Calculated properties

At the LAK on r2SCAN geometries level, a Ga atom (bonded to 4 O; 3.99 Å from the defect) at an O vacancy (charge 0; the missing O was bonded to 2 In and 2 Zn; nearest metals Zn at 1.7 Å, In at 1.9 Å, In at 2.1 Å, Zn at 2.6 Å and Zn at 3.2 Å) in a-InGaZnO4 cooled at a rate of 270 × 10¹² K/s (remark: such values missed their lab check; a learned potential made the glass) shows a C_Q (e²qQ/h) of ⁷¹Ga of 14.1 MHz.